Computed values

collision-limit rate theory on CCSD(T)//ωB97X-D3(BJ) run on gas-phase ligand exchange AlH(CH3)2 + AlH(CH3)2 → AlH2(CH3) + Al(CH3)3 (remark: not checked against measurements; no saddle was found, and the real rate may be far lower; the pair may be trapped as a complex) finished: common logarithm of an upper bound on the second-order rate coefficient in cm³ molecule⁻¹ s⁻¹ at 100 °C in the infinite-pressure limit = -10.2, common logarithm of an upper bound on the second-order rate coefficient in cm³ molecule⁻¹ s⁻¹ at 200 °C in the infinite-pressure limit = -10.1, common logarithm of an upper bound on the second-order rate coefficient in cm³ molecule⁻¹ s⁻¹ at 300 °C in the infinite-pressure limit = -10.1, common logarithm of an upper bound on the second-order rate coefficient in cm³ molecule⁻¹ s⁻¹ at 400 °C in the infinite-pressure limit = -10.0
PBEsol run on W (space group Im-3m, no. 229), H in an interstitial site at the mixed dislocation with b = (1/2)⟨111⟩ and a 71° angle between line and Burgers vector, 1/2⟨111⟩(110) slip system, dislocation line along ⟨111⟩, one defect every 8.2 Å along the dislocation (remark: the same calculation in r2SCAN missed its lab check) finished: binding energy to the dislocation (positive = attractive) = 0.90 eV
rev-vdW-DF2 run on Mo(CH3NCH2)(N(CH3)2)3 adsorbed on Mo(110) finished: shortest molybdenum-molybdenum bond from adsorbate to surface = 2.49 angstrom, minimum bond length from adsorbed-species carbon to surface molybdenum = 2.34 angstrom, minimum bond length from adsorbed-species hydrogen to surface molybdenum = 2.11 angstrom, minimum bond length from adsorbed-species nitrogen to surface molybdenum = 2.15 angstrom, d(C–H) in the adsorbate = 1.14 angstrom, largest Mo-N bond length inside the adsorbate = 2.37 angstrom
HSE06 run on Mn substitutional at the Mo site of freestanding single-layer 2H-MoSe2 (remark: such sites, shapes and spins missed their lab check) finished: total magnetic moment (spin only) in charge state -2 = 3 μ_B, nearest-neighbor Mn–Se distance in charge state -2 = 2.46 angstrom, Q_B(Mn) at q = -2 = 1.05 e
HSE06-D3(BJ)//r2SCAN+rVV10 with a ωB97M-V cluster correction run on H-covered Ge(110) surface, apart from the reacting sites, reaction H2S(g) → SH* + H* (dissociative adsorption) at two bonded surface atoms (bare Ge and bare Ge), lateral cell area of 1.36 nm² (remark: not checked against measurements) finished: adsorption energy before reaction (negative if bound) = -0.76 eV, energy of reaction, from isolated reactants to product = -1.93 eV
r2SCAN run on amorphous InGaZnO4, O atom (bonded to 2 In and 1 Ga; 3.25 Å from the defect) at an O vacancy (charge 0; the missing O was bonded to 2 In, 1 Ga and 1 Zn; nearest metals Ga at 1.4 Å, In at 2.0 Å, Zn at 2.5 Å, In at 2.7 Å and Zn at 3.2 Å) (remark: such values missed their lab check; a learned potential made the glass) finished: ¹⁷O quadrupole coupling C_Q (eQV_zz/h) = 5.89 MHz, asymmetry η_Q of the quadrupole coupling tensor = 0.47
CCSD(T)//PBE0-D3(BJ) run on gas-phase reaction B(OiPr)3 + NH3 → B(NH2)(OiPr)2 + iPrOH (remark: not checked against measurements; the barrier from the reactants' complex may be much higher) finished: enthalpy of activation at 298 K (one step, relative to separated reactants) = 110.8 kJ/mol
ωB97M-V//ωB97X-D3(BJ) run on Ga(OAc) → Ga + OAc (gas phase) (remark: not checked against measurements) finished: bond cleavage energy at 0 K = 4.75 eV
LAK on r2SCAN geometries run on amorphous In-Ga-Zn-O (In:Ga:Zn = 5:1:6), O atom (bonded to 2 In and 1 Ga; 3.36 Å from the defect) at interstitial H (charge +1; as a hydroxyl; nearest metals Zn at 2.5 Å, Zn at 2.6 Å, In at 2.6 Å, In at 2.6 Å and In at 2.8 Å) (remark: such values missed their lab check; a learned potential made the glass) finished: ¹⁷O quadrupole coupling C_Q (eQV_zz/h) = 4.71 MHz
RPBE + dilute-defect thermodynamics run on ScSi (space group Cmcm), Sc vacancy (remark: not checked against measurements) finished: effective E_f of the defect in stoichiometric material at low T = 1.94 eV
PBEsol run on theta-CuAl2 (space group I4/mcm, no. 140), zirconium substitutional on copper (ZrCu) (remark: not checked against measurements) finished: lowest eigenvalue of the elastic dipole tensor (positive for lattice expansion) = 2.8 eV, intermediate principal elastic dipole component (sign convention: positive = expansive) = 12.9 eV, largest principal value of the elastic dipole tensor (positive for lattice expansion) = 22.1 eV
r2SCAN+rVV10 run on (10-10) face of GaN with no preadsorbed species, etch step PF3(g) → F (on 1 Ga) + PF2 (on 1 Ga and 1 N) (PF3 breaking its P-F bond), 0.99 nm² slab model (remark: the saddle covers only a later part of the step; charges from the smooth valence density) finished: q_Bader(TS) summed over the atoms from the gas = 0.48 e
BEEF-vdW on rev-vdW-DF2 geometries run on pristine α-Al2O3(0001), ordered monolayer of the thiol C11H24OS (R-SH → RS* + H*, R = 11-hydroxyundecyl, H* on a surface anion), molecular coverage 2.56 nm⁻², 1 per periodic cell (remark: this kind of calculation missed its lab check; such changes were mostly too negative) finished: coating-induced work function change Δφ from the vacuum level shift under flat-band conditions = 0.55 eV
r2SCAN run on O in hcp Ru at the symmetric tilt grain boundary with boundary plane (10-12) and rotation axis [1-210], solute at its minimum-energy site, area per solute 0.69 nm² finished: minimum O-Ru distance from the solute = 1.94 angstrom, net Bader charge of the O solute = -0.98 e, volume of the Voronoi polyhedron around the O solute = 10.5 Å^3
r2SCAN run on amorphous In-Ga-Zn-O (In:Ga:Zn = 1:1:2), O atom (bonded to 3 In and 1 Ga; to 3 In and 1 Zn without the defect; 3.89 Å from the defect) at an O vacancy holding one H (charge -1; as H on metal; the missing O was bonded to 1 In, 1 Ga and 2 Zn; nearest metals Zn at 2.1 Å, In at 2.3 Å, Zn at 2.3 Å, Ga at 2.5 Å and Ga at 3.4 Å) (remark: such values missed their lab check; a learned potential made the glass; metals trap two of the electrons, and in HSE06 such forms are almost never as stable as charge +1; includes a lasting rearrangement of the glass) finished: ¹⁷O quadrupole coupling C_Q (eQV_zz/h) = 2.47 MHz, asymmetry η_Q of the quadrupole coupling tensor = 0.41
scalar-relativistic MP2 run on an isolated pair of neutral Cl and Br atoms, lowest electronic state found, relative to the separate atoms (remark: not checked against measurements) finished: E_int at R = 0.4 Å = 2167.8 eV, E_int at R = 0.45 Å = 1601.7 eV, E_int at R = 0.5 Å = 1173.3 eV, E_int at R = 0.6 Å = 651.0 eV, E_int at R = 0.7 Å = 395.2 eV, E_int at R = 0.8 Å = 256.1 eV
harmonic transition-state theory on RPBE//rev-vdW-DF2 run on reaction Ti(NH2)I2* + H* → Ti(NH2)I* + HI* on the N/Ti-terminated TiN(100) surface (remark: only an estimate, as no saddle converged) finished: log₁₀(k_1/s⁻¹), forward step, per site with θ = 1 for each adsorbed reactant, T = 200 °C = -6.0, log₁₀(k_1/s⁻¹), forward step, per site with θ = 1 for each adsorbed reactant, T = 300 °C = -2.7, log₁₀(k_1/s⁻¹), forward step, per site with θ = 1 for each adsorbed reactant, T = 400 °C = -0.3, log10 of the reverse rate coefficient in s⁻¹ per surface site at 300 °C, for unit coverages of the reacting species = 11.8
PBEsol run on Q³ α-cristobalite SiO2(101) surface (4.9 SiOH nm⁻²), band of the umbrella of CH3 bonded to N (2 modes per cell) at the reacting site after the step O-H* + Mo(NtBu)2(NMe2)2 → O-Mo(NtBu)2(NMe2)* + HNMe2, A_cell = 1.6 nm² (remark: not checked against measurements; the product may have lower forms; rough, from few k-points) finished: integrated IR absorption intensity per cell, summed over both in-plane polarisations = 4.2 km/mol
ωB97M-V//r2SCAN+rVV10 run on HfF4 (100) with one HfF4 unit added, reaction Hf* + F* + Al(CH3)3(g) → Hf(CH3)* + AlF(CH3)2(g) at the added Hf atom (originally bonded to 6 F), A = 1.52 nm² per surface cell (remark: not checked against measurements) finished: reaction energy ΔE for taking up the ligand = 0.18 eV
PBE0-D3(BJ)/SMD//B3LYP-D4 run on aqueous-phase reaction of OH⁻ with Ge(GeH3)F2-GeH3 (Ge cluster model) that breaks the Ge-Ge bond, microsolvated by 3 extra waters, 1 mol/L etchant, associative route (remark: this method missed its lab check; no saddle was found, so a constrained structure stands in for it) finished: ΔG(TS2, Ge–Ge cleavage) vs. separated reactants at 25 °C = 60.3 kJ/mol
a collision-limit estimate on ωB97M(2)//PBE0-D3(BJ) run on gas-phase reaction SiCl3(dmae) → SiCl3 + dmae, dmae: 2-dimethylaminoethoxo (remark: not checked against measurements) finished: upper-bound log10 k(p→∞) at 200 °C, with k in s⁻¹ = -34.7, upper-bound log10 k(p→∞) at 300 °C, with k in s⁻¹ = -25.0, upper-bound log10 k(p→∞) at 400 °C, with k in s⁻¹ = -18.2
r2SCAN run on AlN in the B4 (wurtzite) structure, (0001) epitaxial film, biaxial strain of +2%, spatially uniform P reversal passing through hexagonal BN-like layers (remark: the same calculation in r2SCAN+rVV10 missed its lab check; real films switch at far lower fields) finished: homogeneous-switching coercive field from the path's steepest slope, forward = 30.9 MV/cm, backward-switching intrinsic E_c, from the steepest gradient of the energy–polarization path = 30.6 MV/cm
rev-vdW-DF2//r2SCAN+rVV10 run on glassy AlOF, reaction Al* + 3 F* + 2 CH3OH(g) → Al vacancy + AlF(OCH3)2(g) + 2 HF(g) at a top Al atom (originally bonded to 4 F and 2 O), on a reconstructed surface, cell area 1.39 nm² (remark: r2SCAN+rVV10 missed its lab check on which materials etch; one site of one small amorphous model) finished: energy change of the overall reaction per etched atom = 5.63 eV
rev-vdW-DF2 run on NH2* on Hf/N-terminated HfN(100), lateral cell area: 1.03 nm² (remark: the program warned about an electronic state) finished: surface work function at 1.0 adsorbates/nm² = 2.83 eV, mean Bader charge per adsorbate at 1.0 per nm² = -0.66 e, surface work function at 7.8 adsorbates/nm² = 2.63 eV, mean Bader charge per adsorbate at 7.8 per nm² = -0.62 e, surface work function at 9.7 adsorbates/nm² = 2.65 eV, mean Bader charge per adsorbate at 9.7 per nm² = -0.60 e
r2SCAN+rVV10 run on hydroxylated monoclinic HfO2(-111), with 2.3 terminal OH and 2.3 bridging OH per nm², reaction O-H* + HfCp(NMe2)3 → O-Hf(NMe2)3* + CpH (first ligand exchange), 1.31 nm² cell finished: TS distance between the H and C atoms that become bonded = 1.29 angstrom, TS distance between the Hf and O atoms that become bonded = 2.03 angstrom, TS bond length of the O–H bond that is cleaved = 1.39 angstrom, length of the shortest of 5 scissile Hf–C bonds in the TS geometry = 2.68 angstrom, TS bond length r(Hf–C), longest of 5 bonds broken in the reaction = 3.56 angstrom, ν_i(TS), lower bound = 896 cm-1
ωB97M-V/C-PCM//B3LYP-D4 run on aqueous cleavage of the P-O bond of [P(O)(OH)2-OP(O)2(OH)]⁻ by water, 3 further explicit waters, in pure water, an alternative to the lowest path found, dissociative path (remark: this method missed its lab check; rough, as a constrained structure stands in for a saddle) finished: Gibbs energy of activation at 25 °C taken as the largest increase from the reactants or any preceding minimum = 126.0 kJ/mol
HSE06 run on B2 RuGa (space group Pm-3m, no. 221) (remark: not checked against measurements; this method has a lower state, which isn't used) finished: product of bulk resistivity and electron mean free path, ρ₀λ, for constant mean free path = 6.19 ×10⁻¹⁶ Ω m²
r2SCAN run on Ta2N (space group P-31m, no. 162), interstitial oxygen diffusion (remark: not checked against measurements) finished: classical energy barrier to three-dimensional migration (no ZPE) = 2.02 eV, ZPE-corrected migration barrier for 3D diffusion = 2.03 eV
PW6B95-D3(BJ)//ωB97X-D3(BJ) run on the gas-phase silylation RhCl(PF3)2 + SiH2Cl2 → Rh(SiHCl2)(PF3)2 + HCl (remark: not checked against measurements) finished: enthalpy of the singlet transition state for step 1 of 2 relative to the separated reactants at 298 K = -82.5 kJ/mol
ωB97M-V/SMD//B3LYP-D4 with no outer waters run on the aqueous equilibrium [MoOF3(OH)(H2O)] + HF ⇌ [MoOF4(H2O)] + H2O (remark: not checked against measurements, and ωB97M-V/SMD's mean absolute error on binding constants is 8.1 log units) finished: log K value for the reaction at 25 °C = 1.0, standard Gibbs free energy of reaction at 25 °C = -5.8 kJ/mol
r2SCAN-D4//ωB97X-D3(BJ) run on gas-phase dissociative ionization e⁻ + Ru(PhEt)(cod) → Ru(PhEt) + cod⁺ + 2 e⁻, PhEt: ethylbenzene, cod: 1,5-cyclooctadiene (remark: not checked against measurements; the double hybrid and the other functionals disagree) finished: reaction threshold energy from thermochemistry at 0 K = 12.15 eV
r2SCAN+rVV10 run on one Ir atom on free-standing monolayer 1T-ZrS2 with two S vacancies, one in each face and as close as they can be (remark: this method missed its lab check; the empty opening is metastable) finished: binding energy at the most stable site, relative to the free atom (positive = bound) = 7.76 eV, energy at the penetration transition state, referenced to the free atom = -6.06 eV, adsorption energy at the most stable site relative to bulk Ir, negative if more stable than the bulk = -0.18 eV, E_TS for penetration vs. bulk Ir = 1.52 eV, ΔE_min (ref. adatom on pristine sheet) = -2.50 eV, relative energy of the pass-through transition state (zero: adatom on pristine sheet) = -0.81 eV